bare TiO2 anatase (101) surface, surface Ti atom (bonded to 5 O, and to C of the adsorbate; 0.4 Å below the adsorbate-free surface's top heavy atom; one of 2 alike) beside the adsorbed product of the step AlMe2* → AlMe* + Me* (earlier: AlMe3 monomer dissociates at its bond to Me), surface concentration Γ = 0.86 nm⁻² by HSE06 ΔSCF on r2SCAN+rVV10 geometries (remark: its lab check passed, but had no case like this; its calibration, in a metal, may not carry over; the product may have lower forms; less sure for a transition metal in a compound) → binding energy Eb of the titanium 2p3/2 level with respect to the vacuum level of the surface without adsorbates (calibrated to one measured line) 462.81 eV